Ru [P6_3/mmc, #194], (0001) cleavage through a layer of substitutional Ta on Ru sites, Γ_Ta = 3.95 nm⁻² (1 per 4 primitive 2D cells), cell charge q = 0, cleaved between atomic planes spaced by 2.13 Å; RPBE on rescaled r2SCAN geometries (remark: not checked against measurements); relaxed work of separation (both faces together) 4.86 J/m²
HfO2 [P2_1/c, #14], decohesion between adjacent (101) planes, isostructural with baddeleyite, a < b < c, beta = 100 deg, cleavage plane between adjacent O layers 1.10 Å apart in the bulk; r2SCAN (remark: not checked against measurements); relaxed work of separation (both faces together, in the 1×1 cell) 3.73 J/m²; rigid work of separation (both faces together, unrelaxed) 5.52 J/m²; peak traction (in rigid separation) 38.4 GPa; opening at the peak traction 0.51 Å; rigid work of separation per broken bond 1.42 eV
Cu [Fm-3m, #225], (111) cleavage through a layer of substitutional Mn on Cu sites, Γ_Mn = 9.04 nm⁻² (1 per 2 primitive 2D cells), cell charge q = 0, cleaved between atomic planes spaced by 2.06 Å; r2SCAN+rVV10 on r2SCAN geometries (remark: not checked against measurements); relaxed work of separation (both faces together) 3.64 J/m²
ZrB2 [P6/mmm, #191], decohesion between adjacent (10-10) planes, AlB2-type phase, step-like cut, periodic cell of 3.17 × 7.10 Å²; r2SCAN+rVV10 on r2SCAN geometries (remark: not checked against measurements; r2SCAN probably overstates the clean faces' magnetism); relaxed work of separation (both faces together, for the lowest structure found in r2SCAN) 7.93 J/m²